First-principles data

Crystal  System  Functional  Length of lattice vector a [Å]  Crystallographic density Dx [g/cm³]  ⟨dNN⟩ [Å]  Minimum first-shell distance around Sb [Å]  Longest center-to-vertex distance in the Sb coordination polyhedron [Å]  Volume change [%]  experiment
GaSb (gallium antimonide)  under 3 GPa pressure  DFT (PBEsol)  6.008  5.864  2.602  2.602  2.602  -4.998  GaSb (F-43m) at ambient pressure: density 5.6137 g/cm³ (single crystal, 298 K); GaSb (zincblende, F-43m) at ambient pressure: a = 6.096 Å (298 K)